First-principles data

MnPd3Ag4 [Immm, orthorhombic] by BEEF-vdW (remark: doubtful: it includes the strain energy of another functional's geometry) -> E_form -0.10 eV per atom
Pb5Sn2Se2Te5 [R3m, rhombohedral] by AK13 -> calculated minimum direct energy gap 1.176 eV
CoPdNi [Imm2, orthorhombic] by PBEsol+DMFT -> calculated energy band gap 0.00 eV
ScMnIr [Imma] by PET-OMat-S (machine-learned potential) (remark: doubtful: it relaxed to a cell whose proportions differ from the given one's by over 8%) -> softest optical mode frequency at q = 0 (negative if unstable) 98.11 1/cm